DFT results

Compound & Case & Method & Remark & In 1s XPS binding energy shift (initial-state approximation) referenced to the mean of all In sites in the defect-free film [eV] & ΔE$_{B}$(In 1s, initial state) with respect to the same site in the defect-free cell [eV] \\
\hline
InGaZnO$_{4}$ with an amorphous structure & In atom (with a share of the trapped electrons; neighbours O at 2.12, 2.18, 2.19 and 2.27 Å; nearest metal Ga at 2.69 Å; 5.23 Å from the defect) at interstitial H (charge -1; as a hydroxyl; nearest metals Ga at 2.4 Å, Zn at 2.7 Å, In at 2.7 Å, Ga at 2.9 Å and Ga at 3.0 Å) & r2SCAN meta-GGA & not checked against measurements; a learned potential made the glass; metals trap two of the electrons, and in HSE06 such forms are almost never as stable as charge +1; includes a lasting rearrangement of the glass; without the cell's charged background, about 0.2 eV higher per unit of positive charge; with the core hole its sign may differ & 0.03 & 0.21 \\
a-In–Ga–Zn–O with cation ratio In:Ga:Zn = 5:1:3 & In atom (bonded to 6 O; 3.51 Å from the defect) at an O vacancy holding one H (charge +1; as H on metal; the missing O was bonded to 3 In and 1 Zn; nearest metals In at 2.0 Å, In at 2.2 Å, Zn at 2.2 Å, In at 2.7 Å and In at 3.5 Å) & r2SCAN meta-GGA & not checked against measurements; a learned potential made the glass; without the cell's charged background, about 0.2 eV higher per unit of positive charge; with the core hole its sign may differ & -0.05 & -0.02 \\
amorphous In-Ga-Zn oxide (In:Ga:Zn = 10:1:1) & In atom (neighbours O at 2.13, 2.16, 2.19, 2.22 and 2.24 Å; H at 1.94 Å; nearest metal In at 3.18 Å; 1.94 Å from the defect) at an O vacancy holding two H (charge 0; as two H on metals; the missing O was bonded to 3 In and 1 Zn; nearest metals In at 2.1 Å, In at 2.2 Å, Zn at 2.3 Å, In at 3.1 Å and In at 3.2 Å) & r2SCAN meta-GGA & not checked against measurements; a learned potential made the glass; with the core hole its sign may differ & -0.11 & 0.05 \\
a-In–Ga–Zn–O with cation ratio In:Ga:Zn = 4:1:1 & In atom (bonded to 6 O; 3.70 Å from the defect) at an O vacancy holding one H (charge -1; as H on metal; the missing O was bonded to 1 In and 2 Ga; nearest metals Zn at 1.7 Å, In at 1.8 Å, In at 2.3 Å, In at 2.4 Å and Ga at 3.5 Å) & r2SCAN meta-GGA & not checked against measurements; a learned potential made the glass; metals trap two of the electrons, and in HSE06 such forms are almost never as stable as charge +1; without the cell's charged background, about 0.2 eV higher per unit of positive charge; with the core hole its sign may differ & 0.08 & -0.06 \\
indium zinc oxide (amorphous, 1 In per 1 Zn) & In atom (bonded to 5 O and 1 H; to 6 O without the defect; 2.00 Å from the defect) at an O vacancy holding one H (charge -1; as H on metal; the missing O was bonded to 3 In and 1 Zn; nearest metals In at 1.7 Å, In at 2.3 Å, In at 2.5 Å, In at 2.5 Å and Zn at 3.5 Å) & r2SCAN meta-GGA & not checked against measurements; a learned potential made the glass; it may ionize in a larger cell; metals trap two of the electrons, and in HSE06 such forms are almost never as stable as charge +1; without the cell's charged background, about 0.2 eV higher per unit of positive charge; with the core hole its sign may differ & 0.25 & 0.21 \\
a-In–Ga–Zn–O with cation ratio In:Ga:Zn = 5:1:6 & In atom (bonded to 4 O; 2.84 Å from the defect) at interstitial H (charge +1; as a hydroxyl; nearest metals Zn at 2.5 Å, Zn at 2.6 Å, In at 2.6 Å, In at 2.6 Å and In at 2.8 Å) & r2SCAN meta-GGA & not checked against measurements; a learned potential made the glass; without the cell's charged background, about 0.2 eV higher per unit of positive charge; with the core hole its sign may differ & 0.01 & 0.03 \\
amorphous In2O3 & In atom (bonded to 6 O; 2.29 Å from the defect) at an O vacancy (charge +2; the missing O was bonded to 4 In; nearest metals In at 2.1 Å, In at 2.2 Å, In at 2.3 Å, In at 2.7 Å and In at 3.5 Å) & r2SCAN meta-GGA & not checked against measurements; a learned potential made the glass; the structure isn't a minimum in HSE06; includes a lasting rearrangement of the glass; without the cell's charged background, about 0.2 eV higher per unit of positive charge; with the core hole its sign may differ & 0.26 & 0.20 \\
a-In–Ga–Zn–O with cation ratio In:Ga:Zn = 3:1:1 & In atom (bonded to 5 O; 3.78 Å from the defect) at an O vacancy holding two H (charge +2; as one H on metal and a hydroxyl; the missing O was bonded to 1 In and 3 Zn; nearest metals In at 2.0 Å, Zn at 2.1 Å, Zn at 2.3 Å, Zn at 2.8 Å and Zn at 3.1 Å) & r2SCAN meta-GGA & not checked against measurements; a learned potential made the glass; without the cell's charged background, about 0.2 eV higher per unit of positive charge; with the core hole its sign may differ & 0.14 & 0.05 \\
amorphous In-Ga-Zn oxide (In:Ga:Zn = 2:1:1) & In atom (bonded to 6 O; to 7 O without the defect; 2.37 Å from the defect) at an O vacancy holding one H (charge -1; as H on metal; the missing O was bonded to 3 In and 1 Zn; nearest metals Ga at 1.6 Å, In at 1.7 Å, In at 2.4 Å, Zn at 3.0 Å and In at 3.6 Å) & r2SCAN meta-GGA & not checked against measurements; a learned potential made the glass; metals trap two of the electrons, and in HSE06 such forms are almost never as stable as charge +1; without the cell's charged background, about 0.2 eV higher per unit of positive charge; with the core hole its sign may differ & -0.33 & -0.10 \\
indium zinc oxide (amorphous, 5 In per 1 Zn) & In atom (bonded to 5 O; 2.81 Å from the defect) at an O vacancy holding one H (charge -1; as H on metal; the missing O was bonded to 3 In; nearest metals In at 1.9 Å, In at 2.0 Å, In at 2.4 Å, In at 2.7 Å and Zn at 4.0 Å) & r2SCAN meta-GGA & not checked against measurements; a learned potential made the glass; the structure isn't a minimum in HSE06; it may ionize in a larger cell; metals trap two of the electrons, and in HSE06 such forms are almost never as stable as charge +1; without the cell's charged background, about 0.2 eV higher per unit of positive charge; with the core hole its sign may differ & -0.02 & -0.04 \\
a-In–Ga–Zn–O with cation ratio In:Ga:Zn = 4:2:3 & In atom (bonded to 6 O; 2.60 Å from the defect) at interstitial H (charge -1; as a hydroxyl; nearest metals Zn at 2.4 Å, In at 2.6 Å, In at 2.6 Å, In at 3.0 Å and In at 3.0 Å) & r2SCAN meta-GGA & not checked against measurements; a learned potential made the glass; it may ionize in a larger cell; metals trap two of the electrons, and in HSE06 such forms are almost never as stable as charge +1; includes a lasting rearrangement of the glass; without the cell's charged background, about 0.2 eV higher per unit of positive charge; with the core hole its sign may differ & 0.01 & -0.05 \\
a-In–Ga–Zn–O with cation ratio In:Ga:Zn = 1:2:1 & In atom (bonded to 5 O and 1 H; to 5 O without the defect; 1.95 Å from the defect) at an O vacancy holding two H (charge +2; as one H on metal and a hydroxyl; the missing O was bonded to 1 In, 2 Ga and 1 Zn; nearest metals Zn at 1.8 Å, In at 2.0 Å, Ga at 2.4 Å, Ga at 2.8 Å and Ga at 3.2 Å) & r2SCAN meta-GGA & not checked against measurements; a learned potential made the glass; includes a lasting rearrangement of the glass; without the cell's charged background, about 0.2 eV higher per unit of positive charge; with the core hole its sign may differ & 0.41 & 0.12 \\